Computed values

| compound | system | theory | remark | result |
|---|---|---|---|---|
| amorphous InGaZnO4 (cooled at 3 K/ps) | Zn atom (bonded to 4 O; to 5 O without the defect; 2.45 Å from the defect) at interstitial H (charge -1; as H on metal; nearest metals In at 1.7 Å, Zn at 2.5 Å, Ga at 2.7 Å, Ga at 2.7 Å and Ga at 3.6 Å) | r²SCAN | such values missed their lab check; a learned potential made the glass; usually not the lowest form at this charge; includes a lasting rearrangement of the glass | ⁶⁷Zn quadrupole coupling constant (C_Q) 29.8 MHz; η (EFG) 0.32 |
| amorphous In-Ga-Zn-O (In:Ga:Zn = 1:1:4) | Zn atom (bonded to 4 O at 1.93 to 2.00 Å), quenched sample no. 4, free of defects | LAK on r²SCAN geometries | such values missed their lab check; a learned potential made the glass; the sign means little, as η is near 1 | ⁶⁷Zn quadrupole coupling constant (C_Q) 9.7 MHz |